Calculated properties

[RPBE] grain-boundary diffusion of Ru along the Σ11 (113)[1-10] symmetric tilt boundary of fcc Rh (remark: the same calculation in r2SCAN missed its lab check): [1-10] diffusion activation energy, migration plus any defect formation = 2.41 eV
[RPBE] Mo diffusion along the [1-100] symmetric tilt boundary with a (11-21) boundary plane in hcp Ru (remark: the same calculation in r2SCAN missed its lab check): [1-100] diffusion activation energy, migration plus any defect formation = 3.04 eV, [11-2-6] diffusion activation energy, migration plus any defect formation = 3.04 eV, minimum activation energy over directions, referenced to bulk diffusion = -1.86 eV, minimum Qgb plus segregation energy, relative to lattice diffusion = -2.01 eV